- WSi2 on Si(111), with segregated H: r2SCAN meta-GGA areal energy density of the interface 1.69 J/m^2
- InGaAs (In content 25%)/AlAsP (P content 12.5%) heterostructure on a (001) GaAs substrate: HSE06 with spin–orbit coupling conduction band lineup (second layer measured from the first layer) 0.296 eV, valence band lineup (first layer measured from the second layer) 0.728 eV, calculated band gap of the first layer 0.950 eV, calculated band gap of the second layer 1.974 eV
- ThNi2 (10-10) (P6/mmm)/Zn3P2 (100) (P42/nmc) stack: r2SCAN+rVV10 with HSE06 band edges (remark: this method failed a lab check: a barrier's change between two metals on one substrate) Schottky barrier Φ_n 0.92 eV, Schottky barrier Φ_p 0.25 eV
- SrTa2O6 (100) (Pnma)/YScO3 (001) (Pnma) interface: r2SCAN+rVV10 with HSE06 band edges valence band lineup (film measured from the substrate) -0.75 eV, conduction band lineup (film measured from the substrate) -2.25 eV
- YSi (010) (Cmcm)/GaSe (0001) (P-6m2): r2SCAN+rVV10 d_min (film–substrate) 2.90 Å, interface dipole potential -1.62 eV
- Si0.9La0.1O1.67N0.19–GaN interface: r2SCAN with hybrid band edges (remark: a learned potential made the glass; this method failed a lab check: barrier for electrons) conduction band offset (insulator relative to the semiconductor) 3.632 eV
- ErSb (100) (Fm-3m)/LiAlSi (110) (F-43m): r2SCAN+rVV10 (remark: this method failed a lab check: work of separation) W_sep 0.86 J/m^2
- amorphous Hf0.8Pr0.2O1.9 on GaN: r2SCAN meta-GGA (remark: a learned potential made the glass) insulator density 8.530 g/cm3, gate dielectric optical permittivity ε_opt 4.134
- c-BN (001) covered by MgAg: r2SCAN with HSE06 band edges (remark: this method failed its lab check) Schottky barrier Φ_n 2.94 eV, Schottky barrier Φ_p 2.84 eV
- Cu(111) on TiO2(110) (rutile structure): r2SCAN+rVV10 metal–substrate distance 1.80 Å
- In0.8125Al0.1875As0.875Sb0.125/In0.8125Ga0.1875As0.875Sb0.125 on GaSb(001): HSE06 with spin–orbit coupling conduction band lineup (second layer measured from the first layer) -0.207 eV, valence band lineup (first layer measured from the second layer) -0.099 eV, calculated band gap of the first layer 0.447 eV, calculated band gap of the second layer 0.141 eV
- P-3m1 NiTe2(0001) on F-43m GaAs(111)B: r2SCAN+rVV10 with HSE06 band edges (remark: this method failed a lab check: a barrier's change between two metals on one substrate) Schottky barrier Φ_n 1.15 eV, Schottky barrier Φ_p 0.16 eV
- TiAl(101) on YOF(0001) (rhombohedral oxyfluoride structure): r2SCAN+rVV10 with HSE06 band edges Schottky barrier Φ_n 2.02 eV
- GeTe (11-20) (R3m)/SiC (110) (F-43m) interface: r2SCAN+rVV10 with HSE06 band edges valence band lineup (film measured from the substrate) 1.28 eV, conduction band lineup (film measured from the substrate) -0.24 eV
- AlGaP (Al content 62.5%)/GaP heterostructure on a (001) Al0.25Ga0.75P substrate: HSE06 with spin–orbit coupling conduction band lineup (second layer measured from the first layer) 0.356 eV, valence band lineup (first layer measured from the second layer) -0.374 eV, calculated band gap of the first layer 2.218 eV, calculated band gap of the second layer 2.200 eV
- ZnO (000-1) covered by NbSi2: r2SCAN meta-GGA areal energy density of the interface -0.15 J/m^2